First-principles data

Task: estimate the r2SCAN+rVV10 result for Li$_{2}$NdTe$_{2}$ (P$\bar{3}$m1, No. 164) (remark: 4f levels left out).
Answer: theoretical band gap 0.00 eV

Task: estimate the r2SCAN+rVV10 result for NaAu$_{3}$HfSe$_{4}$ (P$\bar{4}$3m, No. 215).
Answer: E$_{form}$ -0.61 eV/atom